[DFT (LDA)] Sc3Zn2Ga (space group P-3m1), (11-20) surface, 4.7 Å film: vacuum work function = 3.79 eV
[PET-OMat-S (machine-learned potential)] La₈GeTe₄S₃ (space group #166), neutral La-site vacancy (V_La) (next to 3 S and 3 Te), 32-atom cell, chemical potentials of the pure elements: formation enthalpy = 2.07 eV